compound & symmetry & functional & result \\
\hline
LuPb2 intermetallic & P6_222, hexagonal & DFT-r2SCAN & net spin moment 0.00 μB/atom \\
bismuth tin telluride (BiSnTe) & P4/nmm, tetragonal & r2SCAN+rVV10 & atomic volume 32.0 Å3/atom \\